First-principles data

Tl4Nb2O7 (P-3m1)
functional: DFT-HSE06
computed least direct gap: 3.50 eV
computed band gap with spin-orbit coupling: 2.95 eV
computed least direct gap with spin-orbit coupling: 3.42 eV

Rb2UI2Br4 (C2/m)
functional: DFT-HSE06
computed least direct gap: 2.92 eV

Na2ZnCl2F2 (C2/m)
functional: DFT-HSE06
computed least direct gap: 6.05 eV
computed band gap with spin-orbit coupling: 5.94 eV

wurtzite MgTe
functional: GW (G₀W₀@r²SCAN)
computed least direct gap: 4.14 eV
quasiparticle weight at valence top: 0.79
quasiparticle weight at conduction bottom: 0.81
computed band gap with spin-orbit coupling: 3.88 eV
computed least direct gap with spin-orbit coupling: 3.88 eV
expt.: band gap = 3.49 eV (β, wurtzite, direct)

CsK4GaO4 (Pbca)
functional: DFT-HSE06
computed least direct gap: 3.91 eV
computed band gap with spin-orbit coupling: 3.87 eV

Rb2PmYSe4 (P2/m)
functional: DFT-HSE06
remark: 4f levels left out
computed least direct gap: 2.69 eV

Li3FeCuH6 (R-3m)
functional: DFT-HSE06
computed least direct gap: 3.53 eV
computed band gap with spin-orbit coupling: 3.28 eV

KNa2P3O6N3H3·2H2O (P-1)
functional: DFT-HSE06
computed least direct gap: 6.72 eV
computed band gap with spin-orbit coupling: 6.67 eV

Rb3Tl3CrBr8 (C2/m)
functional: r²SCAN+U+rVV10
computed least direct gap: 1.44 eV
computed band gap with spin-orbit coupling: 1.38 eV

Mo2O3(PO4)2 (P21/m)
functional: DFT-r2SCAN
computed least direct gap: 1.87 eV

AlCrGeO6 (P42nm)
functional: DFT-HSE06
computed least direct gap: 1.01 eV

NaCd2ZnF8 (Cmmm)
functional: DFT-HSE06
computed least direct gap: 0.93 eV